Calculated properties

formula & case & method & remark & result \\
\hline
a-InGaZnO (In:Ga:Zn = 3:2:1) & Ga atom (bonded to 4 O at 1.83 to 1.90 Å), sample 4, generated by quenching, no defect introduced & LAK on r2SCAN geometries & such values missed their lab check; a learned potential made the glass & C_Q (e²qQ/h) of ⁷¹Ga 16.2 MHz \\
breaking of the Ga-As bond in a cluster model of GaAs, Ga(OH)$_{2}$(H$_{2}$O)-AsH$_{2}$, on reaction with HF in the aqueous phase & without additional explicit water molecules, etchant 1 mol L⁻¹, route in which the metal binds the incoming group first & ωB97M-V/C-PCM//B3LYP-D4 & this method missed its lab check; the change with temperature is unreliable; the metal has fewer neighbors than in many solids, so may react far more easily than its film; the metal may hold too few waters; ωB97M-V's barriers on metals are below measured ones & log10 of the reaction rate per bond in 1/s from the Eyring equation at 80 °C with 1 M etchant -2.1 \\